## tetragonal Cu₆AuSn (space group P4/mmm), in the unit cell of Cu₆InSn
DFT-PBE results
mean distance to the nearest neighbour: 2.721 Å
mean distance from the Au site to its 12 nearest neighbours: 2.722 Å

## CdSO4 (space group F-43m), at 1.5 GPa
DFT (r2SCAN) results
calculated band gap: 4.32 eV